a-In–Ga–Zn–O with cation ratio In:Ga:Zn = 5:1:3, O atom (bonded to 2 In and 2 Zn at 2.02 to 2.13 Å), pristine structure from quench run 3 / r2SCAN meta-GGA (remark: such values missed their lab check; a learned potential made the glass) / ¹⁷O QCC (C_Q): -2.53 MHz / quadrupolar asymmetry: 0.75
dissociation of adsorbed Si3H8 into adsorbed SiH3SiHSiH3 and adsorbed H on the Si-terminated (021) surface of C49-TiSi2 (indexed with a < c < b) / rev-vdW-DF2 (remark: this method missed its lab check; an adsorbate has partly split; further bonds break past the saddle) / Ea from the adsorbed reactant: 0.01 eV
BaP2Rh2 (I4/mmm, No. 139), r2SCAN lattice parameters and atomic positions / DFT (PBEsol) / average Fermi velocity: 4.86 ×10⁵ m/s
amorphous Si3N4 film surface with NH2 and NH site densities of 4.3 and 4.3 nm⁻², respectively, (cyclopentadienyl)tris(dimethylamido)hafnium adsorbed on a full inhibitor layer of butylamine (bound by BuNH2 → C4H11N*; 1.7 per nm²), 1.16 nm² periodic slab, gas held at 10 Pa / transition-state theory on rev-vdW-DF2//r2SCAN+rVV10 (remark: not checked against measurements; one patch of a glass that a learned potential made; the slab has a lower form; with estimated vibrations) / lg θeq for molecular adsorption at 250 °C, with no reactions considered: -7.0
gas-phase addition pathway from Nb((CH3)3CN)(N(CH3)2)3 + H2O to Nb((CH3)3CNH)(N(CH3)2)3(OH) / r2SCAN-D4//ωB97X-D3(BJ) (remark: not checked against measurements) / Δ‡H at 298 K (singlet PES, referenced to separated reactants): 9.8 kJ mol⁻¹
gas-phase reaction Al(CH3CH2CH2CH2)(CH3)2 → Al(C2H5)(CH3)2 + C2H4 / RPBE//PBE0-D3(BJ) (remark: the same calculation in ωB97M-V missed its lab check on main-group barriers) / activation enthalpy at 298 K (one step): 140.2 kJ mol⁻¹
bare GaAs(110), reaction Hf(NMe2)4 → Hf(NMe2)3* + NMe2* (dissociative adsorption), 1.35 nm² cell / r2SCAN+rVV10 (remark: this method missed its lab check on barriers; the saddle may be that of another motion) / Ea from the adsorbed state: 0.93 eV / transition-state energy relative to the separated reactants: -1.12 eV / barrier for the reverse reaction: 0.09 eV / overall energy barrier (largest rise from any state to a later one): 0.93 eV
CH3NCCH2* on mixed Ru/Si-terminated RuSi(110) (CsCl structure) / detailed balance with unit sticking on r2SCAN+rVV10//rev-vdW-DF2 (remark: the same calculation in rev-vdW-DF2 missed its lab check on binding energies) / log10 k_des(200 °C) in s⁻¹: -2.1 / log10 k_des(300 °C) in s⁻¹: 1.6 / log10 k_des(400 °C) in s⁻¹: 4.2
Ni(CH2CHCH) adsorbed on Ni(111) / rev-vdW-DF2 / total net Bader charge summed over the adsorbate atoms: -0.38 e / work function change upon adsorption at one adsorbate per 0.85 nm²: -0.96 eV / highest unscaled harmonic adsorbate frequency ω_max: 3015 cm^-1
gaseous Ru(CO)5, name: pentacarbonylruthenium / ωB97M-V//ωB97X-D3(BJ) / Ru 4d character of the vertically ionized orbital: 50 % / C 2p character of the vertically ionized orbital: 21 % / O 2p character of the vertically ionized orbital: 16 % / C 2s character of the vertically ionized orbital: 9 % / hole-orbital RMS radius (vertical ionisation): 1.8 angstrom
(001) facet of SnF4, reaction Sn(CH3)* + 3 F* → Sn vacancy + SnF3(CH3)(g) at a top Sn atom (originally bonded to 6 F), 1.65 nm² surface cell / RPBE//r2SCAN+rVV10 (remark: not checked against measurements) / E_des(etch product): 1.52 eV
gas-phase abstraction reaction of Br atoms with Si2H6 to give SiH3SiH2 and HBr / ωB97X-D3(BJ) / Si–H interatomic distance for the bond that reacts in the first reactant: 1.49 angstrom / Mayer bond index for the Si-H bond that reacts in the first reactant: 0.95 / Hirshfeld partial charge on Si at the reaction center of the first reactant: 0.20 e
S solute at the (10-11)[1-210] symmetrical tilt grain boundary in hcp Ru, 1 solute atom per 0.66 nm² / r2SCAN meta-GGA (remark: only its sign was checked against measurements) / Rice-Wang strengthening energy per solute atom (positive = strengthening, negative = embrittling), solute left at its as-cleaved site: -2.72 eV / ΔW_sep (solute at its as-cleaved surface site): -0.66 J m-2
lanthanum-doped wurtzite Al0.75Sc0.25N (8.33% of cation sites), (0001)-oriented film at +3% biaxial strain, single Al32Sc12La4N48 special quasirandom structure / DFT-LDA (remark: not checked against measurements) / low-frequency dielectric constant for E ⊥ c, clamped cell: 11.71 / εzz (static, z ∥ c) at constant strain: 18.78
a-InGaZnO4 at a low density of 5.53 g/cm³, Ga atom (bonded to 4 O; 3.82 Å from the defect) at an O vacancy holding two H (charge 0; as two H on metals; the missing O was bonded to 1 In and 2 Ga; nearest metals Ga at 1.6 Å, In at 2.2 Å, Ga at 2.5 Å, Zn at 2.9 Å and Ga at 3.6 Å) / r2SCAN meta-GGA (remark: not checked against measurements; a learned potential made the glass; with the core hole its sign may differ) / initial-state Ga 1s core-level binding energy shift relative to the Ga average in the defect-free film: 0.26 eV / initial-state Ga 1s core-level shift (CLS) from the same atom's binding energy in the pristine structure: 0.00 eV
the reaction CH3OH* → CH3O* + H* on Rh(111) precovered with 6.0 Cl per nm², 1.01 nm² cell / optB88-vdW//rev-vdW-DF2 (remark: the same calculation in rev-vdW-DF2 missed its lab check on clean surfaces' barriers) / Ea from the adsorbed reactant: 1.13 eV / reverse activation barrier from the separately adsorbed products: 0.58 eV / transition-state level on the energy profile, with the gas-phase reactant as zero: 0.28 eV / ETS(covered) − ETS(clean), both relative to the gas phase: 0.13 eV